orthorhombic SiSn [Pmma], P = 2 GPa by DFT (PBEsol) => V/N 25.8 Å^3/atom
orthorhombic Mn2Co3Ga [Cmmm] by DFT (PBEsol) => bulk modulus 222 GPa
trigonal Zr2Pd4ZnAl [P-3m1] by BEEF-vdW => electronic DOS in a window of about ±0.2 eV centered on the Fermi energy 0.673 states/eV per atom
D019 MoIr3, biaxially strained by -0.75% in the (0001) plane by r2SCAN-L => calculated energy gap 0.00 eV